Formula; Case; Functional; Remark; Result
surface reaction SiH3I_ads → SiH2I_ads + H_ads on Ti5Si3(0001), Si/Ti termination; -; RPBE//rev-vdW-DF2; "not checked against measurements; its magnetic state may differ from rev-vdW-DF2's; the program warned about an electronic state; an adsorbate has partly split"; reaction energy E_rxn, non-interacting separate adsorbates -1.00 eV
methylated amorphous SiO2 (a model of SiOCH), with 2.8 Si-CH3 and 1.4 OH per nm²; "reaction [C4H9O3P]H* + Ru(EtCp)(dmpd) → [C4H9O3P]Ru(EtCp)* + Hdmpd (Ru(EtCp)(dmpd) = (2,4-dimethylpentadienyl)(ethylcyclopentadienyl)ruthenium) at a full inhibitor layer of butylphosphonic acid (bound by BuPO3H2 + OH* → PC4H10O3* + H2O; 0.7 per nm²), 1.45 nm² cell"; ωB97M-V//r2SCAN+rVV10; "not checked against measurements; one patch of a glass that a learned potential made; the slab may have a lower form"; "ΔE_r for forming the adsorbed products from the non-interacting reactants -0.33 eV; ΔE, separated reactants → separated products 0.61 eV"
clean ruthenium (0001) surface; "reaction AlMe3 → C3H8Al* + H* (by C-H scission; AlMe3 = trimethylaluminium) at a full inhibitor layer of butanethiol (bound by BuSH → C4H9S* + ½ H2; 5.7 per nm²), less one molecule per cell,, cell footprint 1.57 nm²"; rev-vdW-DF2//r2SCAN+rVV10; "not checked against measurements; other bonds change too"; ΔE_r for forming the adsorbed products from the non-interacting reactants -1.35 eV
hydrogen-terminated Si(001)-2×1 surface; "reaction H* + H* → H2(g) (recombinative desorption; both atoms leave one Si atom) with both atoms from the first of two neighbouring top atoms that aren't dimerised (SiH-H and SiH-H), cell cross-section 2.36 nm² parallel to the surface"; rev-vdW-DF2//r2SCAN+rVV10; not checked against measurements; "E_rxn to fully separated products 1.51 eV; reaction energy with products still adsorbed 1.72 eV"
scission of SiH3I* into SiH3* and I* on the (011) face of IrSi terminated by Si (axes b < a < c); -; rev-vdW-DF2; not checked against measurements; reaction energy E_rxn, non-interacting separate adsorbates -1.62 eV
clean (100)-oriented TiN surface; "reaction hexyne → C6H10* (in which its C bonds to the surface's N; hexyne = 3-hexyne), cell footprint 1.16 nm²"; rev-vdW-DF2//r2SCAN+rVV10; not checked against measurements; ΔE_r for forming the adsorbed products from the non-interacting reactants -0.67 eV
reaction IrCp(CO)* → Ir(Cp)* + CO* on Al/Ir-terminated IrAl(110); -; optB88-vdW//rev-vdW-DF2; this method puts whole depositions too far uphill; reaction energy E_rxn, non-interacting separate adsorbates -0.34 eV
SiClOCH(CH2N(CH3)2)(CH3)_ad → dmap_ad + SiCl_ad at the (100) surface of Ni2Si (δ phase, Ni-terminated, b < a < c); dmap: 1-dimethylamino-2-propoxide; r2SCAN+rVV10//rev-vdW-DF2; not checked against measurements; reaction energy E_rxn, non-interacting separate adsorbates 0.45 eV
reaction WH2Cp2* + H* → WH2(Cp)* + CpH* on W(110); -; optB88-vdW//rev-vdW-DF2; this method puts whole depositions too far uphill; reaction energy E_rxn, non-interacting separate adsorbates 0.25 eV
decomposition of adsorbed Mo(OH) to adsorbed MoO and adsorbed H on the silicon-terminated (10-11) face of hexagonal MoSi2; -; optB88-vdW//rev-vdW-DF2; this method puts whole depositions too far uphill; reaction energy E_rxn, non-interacting separate adsorbates -0.52 eV
non-crystalline HfO2 with 6.7 surface OH groups per square nanometer; "reaction O-H* + Hf(NMe2)4 → O-Hf(NMe2)3* + HNMe2 (Hf(NMe2)4 = tetrakis(dimethylamido)hafnium) at a full inhibitor layer of butylphosphonic acid (bound by BuPO3H2 + OH* → PC4H10O3* + H2O; 3.3 per nm²), less one molecule per cell,, cell footprint 1.19 nm²"; optB88-vdW//r2SCAN+rVV10; "not checked against measurements; one patch of a glass that a learned potential made; other bonds change too"; "ΔE_r for forming the adsorbed products from the non-interacting reactants -2.90 eV; ΔE, separated reactants → separated products -2.66 eV"
bare amorphous Al2O3 substrate; "reaction O-[C4H12NSi]* + HfCl4 → O-HfCl3* + [C4H12NSi]Cl* at a full inhibitor layer of (dimethylamino)trimethylsilane (bound by SiMe3(NMe2) → SiC4H12N* + CH3*; 0.9 per nm²), cell footprint 1.11 nm²"; ωB97M-V//r2SCAN+rVV10; "not checked against measurements; one patch of a glass that a learned potential made"; ΔE_r for forming the adsorbed products from the non-interacting reactants -1.62 eV
fluorinated silica glass (SiOF) at 7 at.% F (simulated as Si36F8O68); reaction Si-O + NH3 → Si-NH2 + H-O of one molecule with one Si-O bond, for cleavage of one 1.63 Å bond chosen for its low transition- and final-state energies, with attack on Si bound to 4 O and the leaving O bridging 2 Si at 123°; rev-vdW-DF2 on r2SCAN+rVV10 geometries; "the same calculation in r2SCAN+rVV10 missed its lab check on reaction energies; the glass is a bond-switching model"; reaction energy relative to the gas-phase molecule and the pristine glass (negative = exothermic) -0.09 eV
(2×1)-reconstructed Ge(100) surface with each dimer atom capped by a single F; "etch step (*Ge)GeF3 + HF(g) → *GeH + GeF4(g) (HF breaking the last Ge-Ge back bond; once the site has reacted with 2 F2), computational cell spanning 1.28 nm² in the surface plane"; RPBE//r2SCAN+rVV10; "not checked against measurements; may include the relief of strain in an etched pit; the by-product is still bonded"; "reaction energy from separated reactants to adsorbed products 0.60 eV; desorption energy of the gas-phase product -1.13 eV"
otherwise uncovered (10-10) surface of GaN; "reaction CH3* + H* → CH2* + H2(g) (elimination from an adsorbed fragment; the group's H leaves with the other site's H) at two bonded surface atoms (Ga-CH3 and N-H), cell cross-section 1.32 nm² parallel to the surface"; RPBE//r2SCAN+rVV10; "not checked against measurements; other bonds change too"; "E_rxn to fully separated products 2.39 eV; reaction energy with products still adsorbed 2.40 eV; desorption energy of the gaseous product -0.01 eV"
decomposition of surface-bound BNB to surface-bound BN and boron adatom on Mo(110); -; rev-vdW-DF2; not checked against measurements; reaction energy E_rxn, non-interacting separate adsorbates 0.09 eV